Zr2MnIr4Si3 (P-4m2) was studied in r2SCAN meta-GGA (remark: metallic, and in good metals electrons carry most of the heat), where its Pugh ratio (K/G) equals 3.30, its longitudinal elastic wave velocity (v_l) equals 5.14 km s⁻¹, its shear sound velocity equals 2.39 km s⁻¹, its mean sound speed equals 2.69 km s⁻¹, its Debye temperature T_D equals 318 K and its κ_ph,min equals 0.87 W m⁻¹ K⁻¹.
the americium molybdenum oxide AmMoO4 (C2/c) was studied in r2SCAN+U, where its Pugh ratio (K/G) equals 2.17, its longitudinal elastic wave velocity (v_l) equals 4.97 km s⁻¹, its shear sound velocity equals 2.65 km s⁻¹, its mean sound speed equals 2.96 km s⁻¹, its Debye temperature T_D equals 376 K and its κ_ph,min equals 1.0 W m⁻¹ K⁻¹.
Within r2SCAN+rVV10, the calcium lanthanum telluride Ca6LaTe8 (Fm-3m) (remark: metallic, and in good metals electrons carry most of the heat) is found to have a Pugh ratio (K/G) of 2.06, a longitudinal elastic wave velocity (v_l) of 3.57 km s⁻¹, a shear sound velocity of 1.94 km s⁻¹, a mean sound speed of 2.17 km s⁻¹, a Debye temperature T_D of 199 K and a κ_ph,min of 0.40 W m⁻¹ K⁻¹.
Within r2SCAN meta-GGA, Zr3Mn8Al intermetallic (P3m1) (remark: metallic, and in good metals electrons carry most of the heat) is found to have a Pugh ratio (K/G) of 1.16, a longitudinal elastic wave velocity (v_l) of 5.07 km s⁻¹, a shear sound velocity of 3.21 km s⁻¹, a mean sound speed of 3.53 km s⁻¹, a Debye temperature T_D of 419 K and a κ_ph,min of 1.0 W m⁻¹ K⁻¹.
the zirconium lead oxide Zr5Pb3O (P6_3/mcm) was studied in r2SCAN meta-GGA (remark: metallic, and in good metals electrons carry most of the heat), where its Pugh ratio (K/G) equals 2.44, its longitudinal elastic wave velocity (v_l) equals 4.32 km s⁻¹, its shear sound velocity equals 2.22 km s⁻¹, its mean sound speed equals 2.49 km s⁻¹, its Debye temperature T_D equals 271 K and its κ_ph,min equals 0.65 W m⁻¹ K⁻¹.
Within r2SCAN+rVV10, SrCaTeSe (R3m) is found to have a Pugh ratio (K/G) of 1.53, a longitudinal elastic wave velocity (v_l) of 4.29 km s⁻¹, a shear sound velocity of 2.54 km s⁻¹, a mean sound speed of 2.81 km s⁻¹, a Debye temperature T_D of 266 K and a κ_ph,min of 0.53 W m⁻¹ K⁻¹.
Within r2SCAN meta-GGA, MgFeSn2 intermetallic (Cmcm) (remark: metallic, and in good metals electrons carry most of the heat) is found to have a Pugh ratio (K/G) of 2.06, a longitudinal elastic wave velocity (v_l) of 3.98 km s⁻¹, a shear sound velocity of 2.16 km s⁻¹, a mean sound speed of 2.41 km s⁻¹, a Debye temperature T_D of 264 K and a κ_ph,min of 0.63 W m⁻¹ K⁻¹.
Ti2Pd2InAl intermetallic (P-6m2) was studied in r2SCAN meta-GGA (remark: metallic, and in good metals electrons carry most of the heat), where its Pugh ratio (K/G) equals 2.94, its longitudinal elastic wave velocity (v_l) equals 5.11 km s⁻¹, its shear sound velocity equals 2.47 km s⁻¹, its mean sound speed equals 2.78 km s⁻¹, its Debye temperature T_D equals 325 K and its κ_ph,min equals 0.87 W m⁻¹ K⁻¹.
K3NiO2 (P41212) was studied in r2SCAN meta-GGA, where its Pugh ratio (K/G) equals 2.01, its longitudinal elastic wave velocity (v_l) equals 4.02 km s⁻¹, its shear sound velocity equals 2.20 km s⁻¹, its mean sound speed equals 2.45 km s⁻¹, its Debye temperature T_D equals 265 K and its κ_ph,min equals 0.62 W m⁻¹ K⁻¹.
Within r2SCAN+U, NiP2O7 (P-1) is found to have a Pugh ratio (K/G) of 1.88, a longitudinal elastic wave velocity (v_l) of 5.18 km s⁻¹, a shear sound velocity of 2.89 km s⁻¹, a mean sound speed of 3.22 km s⁻¹, a Debye temperature T_D of 409 K and a κ_ph,min of 1.1 W m⁻¹ K⁻¹.
Within r2SCAN+rVV10, BaSr3Ir2 intermetallic (C2/m) (remark: metallic, and in good metals electrons carry most of the heat) is found to have a Pugh ratio (K/G) of 2.31, a longitudinal elastic wave velocity (v_l) of 2.58 km s⁻¹, a shear sound velocity of 1.35 km s⁻¹, a mean sound speed of 1.51 km s⁻¹, a Debye temperature T_D of 134 K and a κ_ph,min of 0.26 W m⁻¹ K⁻¹.
Within r2SCAN meta-GGA, Ca10(AsO4)6S (P-3) is found to have a Pugh ratio (K/G) of 2.11, a longitudinal elastic wave velocity (v_l) of 6.07 km s⁻¹, a shear sound velocity of 3.27 km s⁻¹, a mean sound speed of 3.65 km s⁻¹, a Debye temperature T_D of 452 K and a κ_ph,min of 1.2 W m⁻¹ K⁻¹.
Within r2SCAN meta-GGA, Sc2CoZnC (P4/mmm) (remark: metallic, and in good metals electrons carry most of the heat) is found to have a Pugh ratio (K/G) of 1.59, a longitudinal elastic wave velocity (v_l) of 6.64 km s⁻¹, a shear sound velocity of 3.89 km s⁻¹, a mean sound speed of 4.31 km s⁻¹, a Debye temperature T_D of 520 K and a κ_ph,min of 1.3 W m⁻¹ K⁻¹.
Ca3Zn8In3 intermetallic (Immm) was studied in r2SCAN meta-GGA (remark: metallic, and in good metals electrons carry most of the heat), where its Pugh ratio (K/G) equals 1.89, its longitudinal elastic wave velocity (v_l) equals 4.12 km s⁻¹, its shear sound velocity equals 2.30 km s⁻¹, its mean sound speed equals 2.56 km s⁻¹, its Debye temperature T_D equals 279 K and its κ_ph,min equals 0.65 W m⁻¹ K⁻¹.
YPt2Zn5 intermetallic (Immm) was studied in r2SCAN meta-GGA (remark: metallic, and in good metals electrons carry most of the heat), where its Pugh ratio (K/G) equals 3.58, its longitudinal elastic wave velocity (v_l) equals 3.80 km s⁻¹, its shear sound velocity equals 1.71 km s⁻¹, its mean sound speed equals 1.93 km s⁻¹, its Debye temperature T_D equals 223 K and its κ_ph,min equals 0.60 W m⁻¹ K⁻¹.
Within r2SCAN+rVV10, SiTeS (P2_1/c) is found to have a Pugh ratio (K/G) of 2.09, a longitudinal elastic wave velocity (v_l) of 2.57 km s⁻¹, a shear sound velocity of 1.39 km s⁻¹, a mean sound speed of 1.55 km s⁻¹, a Debye temperature T_D of 150 K and a κ_ph,min of 0.31 W m⁻¹ K⁻¹.
Within r2SCAN meta-GGA, the sodium aluminum titanium oxide NaAl5Ti2O12 (Pbam) is found to have a Pugh ratio (K/G) of 1.76, a longitudinal elastic wave velocity (v_l) of 9.17 km s⁻¹, a shear sound velocity of 5.21 km s⁻¹, a mean sound speed of 5.79 km s⁻¹, a Debye temperature T_D of 796 K and a κ_ph,min of 2.3 W m⁻¹ K⁻¹.
Within r2SCAN meta-GGA, the barium platinum sulfide BaPt2S3 (P4_12_12) is found to have a Pugh ratio (K/G) of 3.63, a longitudinal elastic wave velocity (v_l) of 3.60 km s⁻¹, a shear sound velocity of 1.61 km s⁻¹, a mean sound speed of 1.82 km s⁻¹, a Debye temperature T_D of 191 K and a κ_ph,min of 0.47 W m⁻¹ K⁻¹.
Within r2SCAN meta-GGA, Pd2Ag3Au2 (C2/m) (remark: metallic, and in good metals electrons carry most of the heat) is found to have a Pugh ratio (K/G) of 3.66, a longitudinal elastic wave velocity (v_l) of 3.77 km s⁻¹, a shear sound velocity of 1.69 km s⁻¹, a mean sound speed of 1.90 km s⁻¹, a Debye temperature T_D of 222 K and a κ_ph,min of 0.61 W m⁻¹ K⁻¹.
Within r2SCAN meta-GGA, the barium lanthanum boride Ba2LaB18 (P4/mmm) (remark: metallic, and in good metals electrons carry most of the heat) is found to have a Pugh ratio (K/G) of 1.14, a longitudinal elastic wave velocity (v_l) of 8.85 km s⁻¹, a shear sound velocity of 5.63 km s⁻¹, a mean sound speed of 6.19 km s⁻¹, a Debye temperature T_D of 835 K and a κ_ph,min of 2.3 W m⁻¹ K⁻¹.
Within r2SCAN meta-GGA, Mg5Ag4Sn intermetallic (P4/mmm) (remark: metallic, and in good metals electrons carry most of the heat) is found to have a Pugh ratio (K/G) of 3.25, a longitudinal elastic wave velocity (v_l) of 3.92 km s⁻¹, a shear sound velocity of 1.83 km s⁻¹, a mean sound speed of 2.06 km s⁻¹, a Debye temperature T_D of 230 K and a κ_ph,min of 0.59 W m⁻¹ K⁻¹.
Within r2SCAN meta-GGA, CuGa2GeO6 (P1) is found to have a Pugh ratio (K/G) of 2.50, a longitudinal elastic wave velocity (v_l) of 6.90 km s⁻¹, a shear sound velocity of 3.52 km s⁻¹, a mean sound speed of 3.95 km s⁻¹, a Debye temperature T_D of 550 K and a κ_ph,min of 1.7 W m⁻¹ K⁻¹.
YSeF (P-6m2) was studied in r2SCAN meta-GGA, where its Pugh ratio (K/G) equals 2.01, its longitudinal elastic wave velocity (v_l) equals 5.41 km s⁻¹, its shear sound velocity equals 2.96 km s⁻¹, its mean sound speed equals 3.30 km s⁻¹, its Debye temperature T_D equals 373 K and its κ_ph,min equals 0.91 W m⁻¹ K⁻¹.
Within r2SCAN meta-GGA, Sc4Zn2In5 intermetallic (P2/m) (remark: metallic, and in good metals electrons carry most of the heat) is found to have a Pugh ratio (K/G) of 1.98, a longitudinal elastic wave velocity (v_l) of 4.37 km s⁻¹, a shear sound velocity of 2.40 km s⁻¹, a mean sound speed of 2.67 km s⁻¹, a Debye temperature T_D of 287 K and a κ_ph,min of 0.66 W m⁻¹ K⁻¹.